According to HSE06 ΔSCF on r2SCAN geometries, the O atom (of those within 4 Å) whose 1s level changes most at an O vacancy holding one H (charge +1) in amorphous ternary oxide containing gallium and zinc in a mole ratio of 1 to 5 (remark: not checked against measurements; a learned potential made the glass; some sites include a lasting rearrangement of the glass) has a 1σ width of the O 1s core-level shift (CLS) distribution for 22 sites of 0.55 eV.

At the HSE06 ΔSCF on r2SCAN geometries level, the O atom (of those within 4 Å) whose 1s level changes most at an O vacancy (charge +2) in amorphous In-Ga-Zn oxide (In:Ga:Zn = 1:3:6) (remark: not checked against measurements; a learned potential made the glass; some sites aren't minima in HSE06; most sites include a lasting rearrangement of the glass) shows a 1σ width of the O 1s core-level shift (CLS) distribution for 37 sites of 0.56 eV.